First-principles data

Calculations on Sc3RhGaAl2SnGe (space group Pm) with HSE12 yield a N(E) within ~0.4 eV of E$_{F}$ of 0.235 states/eV per atom.
With HISS, we obtain for the neutral V$_{\mathrm{Y}}$ defect in YSc$_{4}$ (space group I4/mmm) (25 atoms per supercell) a N(E) within ~0.4 eV of E$_{F}$ of 1.342 states/eV per atom.
Calculations on Mn3Co4Al (space group I4/mmm) with GGA-PBEsol yield a N(E) within ~0.4 eV of E$_{F}$ of 0.675 states/eV per atom, a DOS spin polarization near E$_{F}$ of 77.77 % and a highest spin magnetic moment among all atomic sites of 2.789 Bohr magnetons.
With HSEsol, we obtain for LaRu$_{2}$GeP (space group I4mm) a N(E) within ~0.4 eV of E$_{F}$ of 0.323 states/eV per atom.
With SCAN+rVV10, we obtain for Ag$_{3}$In$_{5}$Sn (space group Cm) a N(E) within ~0.4 eV of E$_{F}$ of 0.377 states/eV per atom.
Calculations on a substitutional Bi impurity at the Al site (site 4 of 7) in MoAl4 (space group Cm) (1 in 24) with vdW-DF2 yield a N(E) within ~0.4 eV of E$_{F}$ of 0.227 states/eV per atom.
With HSE, we obtain for the neutral B$_{\mathrm{i}}$ defect in RhIn$_{2}$ (space group I4/mcm) (24 atoms per supercell) a N(E) within ~0.4 eV of E$_{F}$ of 0.366 states/eV per atom.
With LAK, we obtain for the Zn$_{\mathrm{Mo}}$ defect in A15 Mo$_{3}$Ge (space group Pm$\bar{3}$n) (1 out of 24) a N(E) within ~0.4 eV of E$_{F}$ of 0.478 states/eV per atom.
With vdW-DF-cx, we obtain for the Sb$_{\mathrm{Ge}}$ defect in Sc$_{4}$Ge$_{2}$O (space group I4/mmm) (1 out of 10) a N(E) within ~0.4 eV of E$_{F}$ of 0.783 states/eV per atom.
With r²SCAN+SOC, we obtain for the neutral Sn$_{\mathrm{P}}$ defect in Sr$_{4}$SnP (space group P4/mmm) (24 atoms per supercell) a N(E) within ~0.4 eV of E$_{F}$ of 0.354 states/eV per atom.
Calculations on the Pt$_{\mathrm{Ag}}$ defect (14-fold site) in La$_{4}$PdAg$_{3}$ (space group P4/mmm) (1 out of 12) with r²SCAN yield a N(E) within ~0.4 eV of E$_{F}$ of 0.877 states/eV per atom.
Calculations on Mo substituting for Hf (3-fold site) in Hf5Co2Sb (space group Fmmm) (1 in 20) with TM yield a N(E) within ~0.4 eV of E$_{F}$ of 0.968 states/eV per atom.